Calculated properties

r²SCAN + one-dimensional multiphonon theory with HSE06 coupling gives Zn incorporated on the Si sublattice in 4H-carborundum (P63mc) (hexagonal (h) Si lattice site, total magnetic moment 2 μB in charge state 0 and 1 μB in charge state -1, metastable form for charges 0 and -1) (remark: the spin is unsure; from an extrapolated curve; other routes probably dominate; such values missed their lab check badly, and real capture can be far faster) a direct multiphonon-emission cross section for valence-band hole capture at 300 K, q = -1 of 6e-15 cm².
r²SCAN + one-dimensional multiphonon theory with HSE06 coupling predicts that Cr incorporated on the Al sublattice in w-aluminium nitride (N↑ − N↓ equivalent to 3 μB at q = 0 and 4 μB at q = -1) (remark: such values missed their lab check badly, and real capture can be far faster) has a direct nonradiative multiphonon electron capture cross section at T = 300 K, initial charge state 0 of 4.9e-19 cm².